HSE06 predicts that a triclinic Au₄InSi(100) slab (space group P1̄, No. 2) (d_slab = 13.4 Å) (remark: doubtful: the cells may differ in a second way, such as a distortion that only some of them made, so their differences needn't come from the stated change) has a density of states within about 0.2 eV of the Fermi level of 0.272 states/eV per atom.